Crystal; Space group; Functional; Result
AgLaPF; No. 129; r2SCAN meta-GGA; bulk modulus 100 GPa
Sn₆Au₄Ba; No. 187; r2SCAN meta-GGA; maximum ρλ over the transport axes 23.0 ×10⁻¹⁶ Ω m²
WVLi₂O₆; No. 1; r²SCAN+U; "energy above the hull (EAH) 34 meV per atom; crystal density 5.79 g/cm^3"
VAg₅S₄F₂; No. 38; r2SCAN meta-GGA; "mean Bader atomic volume of silver 19.4 Å³; mean Bader atomic volume of vanadium 9.8 Å³; mean Bader atomic volume of sulfur 23.7 Å³; mean Bader atomic volume of fluorine 13.5 Å³"